Calculations on Mn1 Ru1 Ti2 (space group P4/mmm, No. 123) with SevenNet-l3i5 (machine-learned potential) yield an elastic constant C44 of 20.64 GPa, a Poisson's ratio (Hill average) of 0.416, a longitudinal speed of sound in a polycrystal of 5.447 km/s, a transverse speed of sound in a polycrystal of 2.067 km/s and an elastic Debye temperature of 288.5 K.
With LDA, we obtain for Al1 Cr1 F5 (space group Immm, No. 71) a density of states within about 0.2 eV of the Fermi level of 0.207 states/eV per atom, a spin polarisation near the Fermi level of 100 % and a largest spin moment on one atom of 3.953 μB.